First-principles data

| crystal | space group | case | method | result |
|---|---|---|---|---|
| Y5NiSe4 | I4/m | - | MACE-MPA-0 (machine-learned potential) | formation energy -1.51 eV atom⁻¹ |
| Te2Se | R3m | -1.2% biaxial strain in the (0001) plane | r2SCAN+D3(BJ) | computed min. direct gap 0.876 eV |
| Nb2Cu3Ni | P63/mmc | on the lattice of Nb2Cu3Al | r2SCAN | mean density of states in a window of roughly ±0.4 eV centred on EF 1.034 states/eV per atom |
| CdHgZn2Te4 | Pmm2 | Pm order with 62% unlike pairs | Stillinger-Weber (force field) | volume per atom 31.0 Å³ per atom |